Computed values

* SiI$_2$CH$_3$(ads) → SiICH$_3$(ads) + I(ads) on Si-terminated TaSi$_2$(10-12): harmonic transition-state theory on optB88-vdW//rev-vdW-DF2 (remark: the same calculation in rev-vdW-DF2 missed its lab check on barriers) log10 k$_f$(200 °C) in s⁻¹ 11.6, log10 k$_f$(300 °C) in s⁻¹ 11.8, log10 k$_f$(400 °C) in s⁻¹ 12.0
* InGaZnO4 (R3m) with Al on 4% of the Zn sites (4.9×10²⁰ cm⁻³), crystal with Ga and Zn in separate layers, periodic array of neutral dopants, at the undoped r2SCAN lattice, no spin-orbit coupling: TASK on r2SCAN geometries (remark: the same calculation in HSE06 missed its lab check) optical effective mass along the c axis (undoped host, rigid bands, same electron concentration) 0.376 m0, basal-plane (⊥ c) electron conductivity mass of the pristine host under equivalent rigid-band n-type doping 0.366 m0